Calculated properties

We ran PBEsol on BaGaAlTe4 [P4/nbm] (remark: without LO-TO splitting) and found that its top optical phonon is 326 cm-1.